Calculated properties

We ran GGA-PBEsol on Re on Ta's site at the 1/2⟨111⟩ 71° mixed dislocation in Ta (space group Im-3m) (Burgers vector 1/2⟨111⟩, line along ⟨111⟩, glide plane (110), one defect per 8.5 Å of line) and found that its distance from Re to its nearest atom (in the bulk) is 2.78 Å and its Löwdin charge of Re (in the bulk) is 0.18 e.
When Re on Si's site at the Frank partial of interstitial type in Si (space group Fd-3m) (Burgers vector 1/3⟨111⟩, line along ⟨110⟩, fault plane (111), core structure: 5/7 ring, with every atom fourfold, one defect per 15.4 Å of line) is calculated with r²SCAN, the distance from Re to its nearest atom (at the core, charge -1) is 2.30 Å, the Löwdin charge of Re (at the core, charge -1) is 0.07 e, the distance of its best site from the core's centre (charge -1) is 0.7 Å and the excess Voronoi volume of its best site in the clean core (charge -1) is -2.9 %.